- ZnAuCoHf in I-4m2: r²SCAN maximum local magnetic moment 1.73 Bohr magnetons, magnetization 0.00 T, magnitude of the spin polarisation P at the Fermi energy 0.00 %, energy of the lowest non-ferromagnetic order relative to the ferromagnetic state -26 meV per magnetic atom
- NaGdCl4 in P-1: r²SCAN (remark: the magnetic order is undecided) maximum local magnetic moment 6.94 Bohr magnetons, magnetization 0.53 T, energy of the lowest non-ferromagnetic order relative to the ferromagnetic state 0.0 meV per magnetic atom
- NiCu2SiTe4 in I-42m: HSE06 (remark: the magnetic order is undecided) maximum local magnetic moment 1.02 Bohr magnetons, magnetization 0.00 T, energy of the lowest non-ferromagnetic order relative to the ferromagnetic state -16 meV per magnetic atom
- BeCo2Al6O12 in P-3m1: r²SCAN+U maximum local magnetic moment 2.59 Bohr magnetons, magnetization 0.00 T, energy of the lowest non-ferromagnetic order relative to the ferromagnetic state -6 meV per magnetic atom
- SnCu12Ca3O16 in C2/m: HSE06 (remark: the magnetic order is undecided) maximum local magnetic moment 0.68 Bohr magnetons, magnetization 0.07 T
- BiFeV in F-43m: r²SCAN maximum local magnetic moment 2.58 Bohr magnetons, magnetization 0.01 T, magnitude of the spin polarisation P at the Fermi energy 88 %
- InPd4Mn in P2_1/m: r²SCAN maximum local magnetic moment 4.19 Bohr magnetons, magnetization 0.00 T, magnitude of the spin polarisation P at the Fermi energy 0.00 %, energy of the lowest non-ferromagnetic order relative to the ferromagnetic state -41 meV per magnetic atom
- Al12Ga6Zn3VTi6 in R-3: r²SCAN (remark: the magnetic order is undecided) maximum local magnetic moment 1.56 Bohr magnetons, magnetization 0.05 T, magnitude of the spin polarisation P at the Fermi energy 33 %, energy of the lowest non-ferromagnetic order relative to the ferromagnetic state 4 meV per magnetic atom
- GdInGe30Te24Se8 in Cm: r²SCAN+rVV10 (remark: the magnetic order is undecided) maximum local magnetic moment 7.01 Bohr magnetons, magnetization 0.05 T, magnitude of the spin polarisation P at the Fermi energy 4 %, energy of the lowest non-ferromagnetic order relative to the ferromagnetic state 0.0 meV per magnetic atom
- Ca8AlV3O16 in P-1: r²SCAN+U (remark: the magnetic order is undecided) maximum local magnetic moment 0.76 Bohr magnetons, magnetization 0.07 T, energy of the lowest non-ferromagnetic order relative to the ferromagnetic state 0.0 meV per magnetic atom
- Fe4Co3Pt in R-3m: r²SCAN maximum local magnetic moment 3.15 Bohr magnetons, magnetization 2.21 T, magnitude of the spin polarisation P at the Fermi energy 67 %, energy of the lowest non-ferromagnetic order relative to the ferromagnetic state 70 meV per magnetic atom
- TiMn6Ge6 in P6/mmm: r²SCAN maximum local magnetic moment 2.43 Bohr magnetons, magnetization 0.84 T, magnitude of the spin polarisation P at the Fermi energy 14 %, energy of the lowest non-ferromagnetic order relative to the ferromagnetic state 5 meV per magnetic atom